Simulation summary

* MgTiN2 (R-3m), (10-14) surface: r²SCAN surface energy per unit area 1.21 J/m²
* magnesium zirconium tantalum oxide Mg2ZrTa2O9 (R-3c), (11-20) slab: r²SCAN surface energy per unit area 1.28 J/m²
* Ruddlesden–Popper Ba3Zr2O7, (001) slab: r²SCAN surface energy per unit area 0.59 J/m²
* Cr2TiO5 (C2/c), (100) surface: r2SCAN+U surface energy per unit area 1.49 J/m²
* Tl2Ni2O7 (C2), (130) surface, no spin: r2SCAN+U (remark: may be polar) surface energy per unit area 0.97 J/m²
* Li3Pt2In3 (P-4m2), (100) surface: r²SCAN surface energy per unit area 0.86 J/m²
* As1 S1 Sb1 Te2 (R3m), (0001) slab: r2SCAN+rVV10 surface energy per unit area 0.17 J/m²
* lead bismuth titanium oxide Pb2Bi2Ti4O13 (Imm2), (100) slab: r²SCAN surface energy per unit area 0.75 J/m²
* tin arsenide SnAs (C2/m), (20-1) slab: r²SCAN surface energy per unit area 0.07 J/m²
* TaW (Cmmm), (151) surface: r²SCAN surface energy per unit area 3.37 J/m²
* Bi2GeO5 (Cmc21), (111) surface: r²SCAN surface energy per unit area 0.87 J/m²
* ordered K0.5Na0.5AlSb4 (Pm), (10-1) slab: r2SCAN+rVV10 (remark: may be polar) surface energy per unit area 0.51 J/m²
* CrNbO4 (P2/c), (110) surface: r2SCAN+U surface energy per unit area 1.49 J/m²
* Fe2CoGa intermetallic (F-43m), (111) slab: r²SCAN surface energy per unit area 2.19 J/m²
* magnesium beryllium telluride MgBe25Te26 (P3), (10-10) slab: r²SCAN surface energy per unit area 0.39 J/m²
* calcium manganese oxide CaMn4O5 (P-1), (-111) slab: r2SCAN+U surface energy per unit area 0.75 J/m²
* B4 C2 Ni4 Sc1 Zr1 (P4mm), (112) slab, NSP calculation: r²SCAN surface energy per unit area 1.84 J/m²
* Cu3 In6 Si1 Te13 Tl1 (P1), (011) slab: r2SCAN+rVV10 (remark: may be polar) surface energy per unit area 0.45 J/m²
* scandium magnesium carbide Sc3MgC (Pm-3m), (310) slab: LDA surface energy per unit area 1.54 J/m²
* scandium niobium boride ScNbB4 (Immm), (102) slab: r²SCAN surface energy per unit area 3.13 J/m²
* yttrium oxide Y2O3 (R-3), (0001) slab: r²SCAN surface energy per unit area 1.37 J/m² [observed: Y2O3 (cubic, Ia-3): mean surface energy = 1.66 J/m² (surface enthalpy)]
* Ag1 F5 Mo1 O1 (P-1), (01-2) slab: r2SCAN+rVV10 (remark: perhaps lowered by a distortion) surface energy per unit area 0.24 J/m²
* sillenite Bi12TiO20, (310) slab: r²SCAN surface energy per unit area 0.53 J/m²
* ordered In0.2Al0.8N (Cmc21), (510) slab: r2SCAN+rVV10 surface energy per unit area 2.35 J/m²